| Crystal | System | Functional | Shortest adsorbate-to-substrate N–Rh bond distance [Å] | N–H bond length in the adsorbate [Å] |
|---|---|---|---|---|
| NH2 adsorbed on Rh(211) precovered with 1.7 acac per nm² | 1.78 nm² cell, acac: acetylacetonate | rev-vdW-DF2 | 2.05 | 1.02 |